We ran DFT (PBEsol) on Co substituting for Pt in Ga2IrLaPt [Cmme, no. 67] (1 in 6) and found that its substitution energy is 1.64 eV.
We ran PET-OMat-S (machine-learned potential) on the (10-10) surface of Y2PdAs2 [P63mc] (14.7 Å film) and found that its surface energy is 1.37 J/m2.